Cu3Ag3Sn2 [Pmm2], +2% biaxial strain in the (001) plane
functional: PBEsol
remark: doubtful
E_strained − E_unstrained: 4.275 meV/atom